r²SCAN+rVV10 with dielectric-dependent hybrid r²SCAN band edges run on P-4m2 InGaAs2(112) [zincblende (110)] on I-42d AgInS2(110), fit 2 (remark: not checked against measurements) finished: VBO (InGaAs2 relative to AgInS2) = 1.07 eV, CBO (InGaAs2 relative to AgInS2) = -0.10 eV
r²SCAN with hybrid band edges run on a-Si0.9B0.1O1.19N0.51 on a 4H-SiC substrate (remark: a learned potential made the glass; this method failed a lab check: barrier for electrons) finished: electron tunneling barrier = 2.782 eV